Computed values

Crystal; System; Theory; Remark; Result
amorphous InGaZnO4 generated with a cooling rate of 270 K/ps; "In atom (with a share of the trapped electrons; neighbours O at 2.12, 2.14 and 2.18 Å; nearest metal In at 2.90 Å; 3.11 Å from the defect) at interstitial H (charge -1; as a hydroxyl; nearest metals Ga at 2.5 Å, Ga at 2.6 Å, Zn at 2.6 Å, In at 2.7 Å and Ga at 2.8 Å)"; LAK on r²SCAN geometries; "such values missed their lab check, which had only other elements; a learned potential made the glass; it may ionize in a larger cell; metals trap two of the electrons, and in HSE06 such forms are almost never as stable as charge +1; includes a lasting rearrangement of the glass"; "quadrupole coupling constant C_Q of ¹¹⁵In -293 MHz; asymmetry η_Q of the quadrupole coupling tensor 0.13"
non-crystalline In-Ga oxide of metal composition In:Ga = 1:2; In atom (bonded to 5 O at 2.06 to 2.24 Å), undefected host, quenched structure no. 2; r²SCAN with semicore states; "such values missed their lab check, which had only other elements; a learned potential made the glass"; quadrupole coupling constant C_Q of ¹¹⁵In 131 MHz
amorphous 4:1:1 indium-gallium-zinc oxide; "In atom (bonded to 6 O; 3.26 Å from the defect) at interstitial H (charge -1; as a hydroxyl; nearest metals Zn at 2.2 Å, In at 2.4 Å, In at 2.6 Å, Ga at 2.7 Å and Zn at 3.2 Å)"; LAK on r²SCAN geometries; "such values missed their lab check, which had only other elements; a learned potential made the glass; the structure isn't a minimum in HSE06; metals trap two of the electrons, and in HSE06 such forms are almost never as stable as charge +1; includes a lasting rearrangement of the glass"; quadrupole coupling constant C_Q of ¹¹⁵In 97 MHz
amorphous 10:1:1 indium-gallium-zinc oxide; "In atom (bonded to 6 O; 2.82 Å from the defect) at interstitial H (charge -1; as H on metal; nearest metals In at 1.8 Å, In at 2.1 Å, In at 2.8 Å, In at 2.8 Å and In at 2.8 Å)"; HSE06 on r²SCAN geometries; "such values missed their lab check, which had only other elements; a learned potential made the glass; usually not the lowest form at this charge"; quadrupole coupling constant C_Q of ¹¹⁵In 132 MHz
amorphous 5:1:3 indium-gallium-zinc oxide; "In atom (bonded to 6 O; 3.62 Å from the defect) at interstitial H (charge +1; as a hydroxyl; nearest metals Zn at 2.3 Å, Zn at 2.6 Å, In at 2.6 Å, In at 2.6 Å and Ga at 2.8 Å)"; r2SCAN meta-GGA; "such values missed their lab check, which had only other elements; a learned potential made the glass"; "quadrupole coupling constant C_Q of ¹¹⁵In 160 MHz; asymmetry η_Q of the quadrupole coupling tensor 0.40"
amorphous In-Zn oxide (In:Zn = 1:5); "In atom (with a share of the trapped electrons; neighbours O at 2.17, 2.22 and 2.27 Å; nearest metal Zn at 2.80 Å; 4.38 Å from the defect) at interstitial H (charge -1; as a hydroxyl; nearest metals Zn at 2.4 Å, Zn at 2.4 Å, Zn at 2.6 Å, Zn at 2.8 Å and Zn at 2.9 Å)"; HSE06 on r²SCAN geometries; "such values missed their lab check, which had only other elements; a learned potential made the glass; it may ionize in a larger cell; metals trap two of the electrons, and in HSE06 such forms are almost never as stable as charge +1; includes a lasting rearrangement of the glass"; "quadrupole coupling constant C_Q of ¹¹⁵In -348 MHz; asymmetry η_Q of the quadrupole coupling tensor 0.38"
non-crystalline In-Ga oxide of metal composition In:Ga = 1:1; "In atom (with a share of the trapped electrons; neighbours O at 2.06, 2.11 and 2.17 Å; nearest metal In at 2.70 Å; 5.11 Å from the defect) at interstitial H (charge -1; as a hydroxyl; nearest metals In at 2.6 Å, In at 2.7 Å, Ga at 2.8 Å, In at 2.8 Å and In at 3.0 Å)"; r2SCAN meta-GGA; "such values missed their lab check, which had only other elements; a learned potential made the glass; the structure isn't a minimum in HSE06; metals trap two of the electrons, and in HSE06 such forms are almost never as stable as charge +1; includes a lasting rearrangement of the glass"; "quadrupole coupling constant C_Q of ¹¹⁵In -335 MHz; asymmetry η_Q of the quadrupole coupling tensor 0.84"
amorphous 1:2:1 indium-gallium-zinc oxide; "In atom (bonded to 5 O and 1 H; to 6 O without the defect; 2.02 Å from the defect) at an O vacancy holding one H (charge +1; as H on metal; the missing O was bonded to 1 In, 2 Ga and 1 Zn; nearest metals Ga at 1.8 Å, In at 2.0 Å, Ga at 2.5 Å, Zn at 2.6 Å and Ga at 3.7 Å)"; HSE06 on r²SCAN geometries; "such values missed their lab check, which had only other elements; a learned potential made the glass"; quadrupole coupling constant C_Q of ¹¹⁵In 97 MHz
amorphous In2O3; "In atom (bonded to 7 O; to 6 O without the defect; 3.66 Å from the defect) at an O vacancy (charge 0; the missing O was bonded to 4 In; nearest metals In at 1.6 Å, In at 1.8 Å, In at 2.4 Å, In at 2.5 Å and In at 3.7 Å)"; HSE06 on r²SCAN geometries; "such values missed their lab check, which had only other elements; a learned potential made the glass"; quadrupole coupling constant C_Q of ¹¹⁵In -117 MHz
amorphous In-Ga-Zn oxide (In:Ga:Zn = 3:2:1); "In atom (bonded to 5 O; 3.28 Å from the defect) at interstitial H (charge -1; as H on metal; nearest metals In at 1.9 Å, In at 1.9 Å, Zn at 2.7 Å, In at 3.2 Å and In at 3.3 Å)"; r2SCAN meta-GGA; "such values missed their lab check, which had only other elements; a learned potential made the glass; usually not the lowest form at this charge"; "quadrupole coupling constant C_Q of ¹¹⁵In -100 MHz; asymmetry η_Q of the quadrupole coupling tensor 0.57"
amorphous 2:1:1 indium-gallium-zinc oxide; "In atom (neighbours O at 2.05, 2.11, 2.16, 2.17 and 2.18 Å; nearest metal Zn at 3.06 Å; 2.52 Å from the defect) at interstitial H (charge +1; as a hydroxyl; nearest metals In at 2.5 Å, Ga at 2.7 Å, In at 2.7 Å, In at 2.8 Å and In at 3.1 Å)"; r2SCAN meta-GGA; "such values missed their lab check, which had only other elements; a learned potential made the glass; the sign means little, as η is near 1"; "quadrupole coupling constant C_Q of ¹¹⁵In 303 MHz; asymmetry η_Q of the quadrupole coupling tensor 0.88"
amorphous 2:2:1 indium-gallium-zinc oxide; In atom (bonded to 6 O at 2.11 to 2.29 Å), undefected host, quenched structure no. 7; LAK on r²SCAN geometries; "such values missed their lab check, which had only other elements; a learned potential made the glass"; quadrupole coupling constant C_Q of ¹¹⁵In -184 MHz
amorphous In-Ga-Zn oxide (In:Ga:Zn = 1:1:2); "In atom (with a share of the trapped electrons; neighbours O at 2.15, 2.16 and 2.24 Å; nearest metal In at 2.87 Å; 3.95 Å from the defect) at interstitial H (charge -1; as a hydroxyl; nearest metals Zn at 2.5 Å, Zn at 2.6 Å, Ga at 2.9 Å, In at 3.4 Å and Ga at 3.5 Å)"; HSE06 on r²SCAN geometries; "such values missed their lab check, which had only other elements; a learned potential made the glass; metals trap two of the electrons, and in HSE06 such forms are almost never as stable as charge +1; the sign means little, as η is near 1"; "quadrupole coupling constant C_Q of ¹¹⁵In -303 MHz; asymmetry η_Q of the quadrupole coupling tensor 0.90"
amorphous 4:2:3 indium-gallium-zinc oxide; "In atom (bonded to 6 O; 3.51 Å from the defect) at an O vacancy holding one H (charge +1; as H on metal; the missing O was bonded to 1 In, 1 Ga and 2 Zn; nearest metals Zn at 1.8 Å, Zn at 2.1 Å, In at 2.5 Å, Ga at 2.9 Å and Zn at 3.4 Å)"; HSE06 on r²SCAN geometries; "such values missed their lab check, which had only other elements; a learned potential made the glass"; quadrupole coupling constant C_Q of ¹¹⁵In 181 MHz
amorphous 5:1:6 indium-gallium-zinc oxide; "In atom (neighbours O at 2.11, 2.13, 2.15 and 2.25 Å; H at 1.85 Å; nearest metal Ga at 3.20 Å; 1.65 Å from the defect) at an O vacancy holding one H (charge -1; as H on metal; the missing O was bonded to 4 In; nearest metals In at 1.7 Å, In at 2.2 Å, In at 2.3 Å, In at 2.6 Å and In at 3.7 Å)"; r2SCAN meta-GGA; "such values missed their lab check, which had only other elements; a learned potential made the glass; it may ionize in a larger cell; metals trap two of the electrons, and in HSE06 such forms are almost never as stable as charge +1"; "quadrupole coupling constant C_Q of ¹¹⁵In 347 MHz; asymmetry η_Q of the quadrupole coupling tensor 0.55"
non-crystalline In-Ga oxide of metal composition In:Ga = 3:1; "In atom (bonded to 6 O; 2.76 Å from the defect) at an O vacancy holding two H (charge 0; as two H on metals; the missing O was bonded to 1 In and 2 Ga; nearest metals Ga at 1.9 Å, Ga at 2.0 Å, In at 2.3 Å, In at 3.2 Å and Ga at 3.2 Å)"; HSE06 on r²SCAN geometries; "such values missed their lab check, which had only other elements; a learned potential made the glass"; quadrupole coupling constant C_Q of ¹¹⁵In -213 MHz
amorphous 3:1:2 indium-gallium-zinc oxide; "In atom (bonded to 6 O; 3.02 Å from the defect) at interstitial H (charge -1; as a hydroxyl; nearest metals Zn at 2.3 Å, Ga at 2.4 Å, Zn at 2.7 Å, In at 2.8 Å and Ga at 2.8 Å)"; LAK on r²SCAN geometries; "such values missed their lab check, which had only other elements; a learned potential made the glass; it may ionize in a larger cell; metals trap two of the electrons, and in HSE06 such forms are almost never as stable as charge +1; includes a lasting rearrangement of the glass"; quadrupole coupling constant C_Q of ¹¹⁵In -264 MHz
non-crystalline In-Zn oxide of metal composition In:Zn = 5:1; In atom (bonded to 6 O at 2.08 to 2.32 Å), undefected host, quenched structure no. 2; HSE06 on r²SCAN geometries; "such values missed their lab check, which had only other elements; a learned potential made the glass"; quadrupole coupling constant C_Q of ¹¹⁵In -221 MHz
non-crystalline In-Ga oxide of metal composition In:Ga = 2:1; "In atom (bonded to 6 O; to 7 O without the defect; 2.57 Å from the defect) at an O vacancy (charge +2; the missing O was bonded to 3 In and 1 Ga; nearest metals Ga at 2.1 Å, In at 2.2 Å, In at 2.6 Å, In at 2.6 Å and Ga at 3.3 Å)"; LAK on r²SCAN geometries; "such values missed their lab check, which had only other elements; a learned potential made the glass"; quadrupole coupling constant C_Q of ¹¹⁵In 268 MHz
amorphous 3:1:1 indium-gallium-zinc oxide; "In atom (bonded to 5 O; to 6 O without the defect; 3.01 Å from the defect) at an O vacancy holding one H (charge +1; as H on metal; the missing O was bonded to 1 In and 3 Zn; nearest metals Zn at 2.0 Å, Zn at 2.1 Å, Zn at 2.4 Å, In at 2.5 Å and In at 3.0 Å)"; LAK on r²SCAN geometries; "such values missed their lab check, which had only other elements; a learned potential made the glass; the sign means little, as η is near 1"; quadrupole coupling constant C_Q of ¹¹⁵In -232 MHz
non-crystalline In-Zn oxide of metal composition In:Zn = 1:3; "In atom (with a share of the trapped electrons; neighbours O at 2.16, 2.19, 2.22 and 2.28 Å; nearest metal Zn at 2.77 Å; 1.89 Å from the defect) at an O vacancy (charge 0; the missing O was bonded to 2 In and 2 Zn; nearest metals Zn at 1.5 Å, In at 1.9 Å, In at 2.4 Å, Zn at 2.6 Å and Zn at 3.0 Å)"; LAK on r²SCAN geometries; "such values missed their lab check, which had only other elements; a learned potential made the glass; it may ionize in a larger cell; includes a lasting rearrangement of the glass"; "quadrupole coupling constant C_Q of ¹¹⁵In 297 MHz; asymmetry η_Q of the quadrupole coupling tensor 0.65"
amorphous 2:1:2 indium-gallium-zinc oxide; "In atom (bonded to 6 O; 3.28 Å from the defect) at an O vacancy (charge +2; the missing O was bonded to 3 In and 1 Zn; nearest metals In at 2.1 Å, Zn at 2.1 Å, In at 2.3 Å, In at 2.7 Å and In at 3.3 Å)"; r2SCAN meta-GGA; "such values missed their lab check, which had only other elements; a learned potential made the glass"; "quadrupole coupling constant C_Q of ¹¹⁵In -233 MHz; asymmetry η_Q of the quadrupole coupling tensor 0.79"